DFT results

Compound & Symmetry & Case & Method & Remark & Result \\
\hline
La$_{2}$Pd$_{2}$O$_{3}$N & Fmmm, no. 69 & - & DFT-r2SCAN & - & formation energy from the elements -1.80 eV/atom \\
Ag$_{4}$Zn$_{2}$Si$_{2}$Se$_{3}$S$_{5}$ & P1, no. 1 & under uniaxial strain of +1.5% in the [100] direction & DFT-PBEsol & without LO-TO splitting & highest Γ-point phonon frequency 494 cm^-1 \\
Ru3PtNi2 & P3m1 & - & DFT-HSE06 & doubtful: the cell isn't fully relaxed & net magnetic moment μ 0.43 μB per atom \\
BaCa$_{2}$P$_{2}$ & P$\bar{3}$m1, no. 164 & - & revM11 & - & computed bandgap 6.71 eV \\
FeCo$_{2}$Sn$_{4}$ & I4/mmm, no. 139 & - & DFT-r2SCAN & doubtful & lowest optical phonon frequency at Γ (imaginary shown as negative) -35.38 cm^-1 \\
FrAlS$_{2}$ & C2/c, no. 15 & in the FrGaS$_{2}$ lattice & MS1 & - & computed smallest direct gap 3.838 eV \\
Ta$_{2}$MoSi$_{2}$ & P4/mbm, no. 127 & - & DFT (LDA) & - & V/N 14.7 Å³/atom \\
CdZnSeTe & P3m1 & -3% biaxial strain in the (0001) plane & DFT-PBEsol & - & V/N 26.9 Å³/atom \\
beta-WB & - & under uniaxial strain of -2.4% in the [010] direction & DFT (LDA) & - & average DOS within approximately ±0.2 eV of the Fermi level 0.390 states/eV per atom; ⟨v$_{F}$⟩ 6.726 10⁵ m/s \\
Pb2TeCl2 & R-3m & - & rVV10 & - & formation energy from the elements -0.93 eV/atom \\
Sn$_{2}$S$_{3}$Te & Pm, no. 6 & - & optB88-vdW & - & average DOS within approximately ±0.2 eV of the Fermi level 0.091 states/eV per atom \\
Mg$_{2}$Cd$_{3}$S$_{3}$Se$_{2}$ & R3m, no. 160 & +3% (0001) biaxial strain, out-of-plane dimension fixed & DFT-HSE06 & - & computed bandgap 1.88 eV \\